Simulation summary

HfNb2VC4 in R3m, No. 160, neutral vanadium vacancy, pure-element reservoirs, 32-atom supercell by r2SCAN+SOC (remark: doubtful: it includes the strain energy of another functional's geometry) => defect formation energy 5.58 eV
AlB2N3 (100) in I-4m2, No. 119, slab thickness = 4.1 Å by PW91 (remark: doubtful: it includes the strain energy of another functional's geometry) => surface energy 2.36 J/m2
calcium carbodiimide in R-3m, No. 166, neutral O interstitial defect, pure-element reservoirs, 32-atom supercell by PBE => defect formation energy 0.65 eV
La3CuGeSe7 in P6_3, No. 173, neutral Ge-on-Se antisite defect (site 2 of 3), 24-atom supercell by vdW-DF-C09 (remark: doubtful: the moment doesn't fit the electron count, so bands are partly filled on this k-mesh) => net spin moment of the cell 1.333 μB, largest spin moment on one atom 0.499 μB